Calculated properties

TlMgF3 (space group P63/mmc) by DFT-r2SCAN → volumetric mass density 6.75 g/cm³, formation energy ΔE_cp relative to the most competing phases 1 meV atom⁻¹, cohesive energy E_c 4.35 eV atom⁻¹
Sc2AlN3 (space group C2/m) by DFT-r2SCAN → volumetric mass density 3.88 g/cm³, formation energy ΔE_cp relative to the most competing phases 205 meV atom⁻¹, cohesive energy E_c 6.13 eV atom⁻¹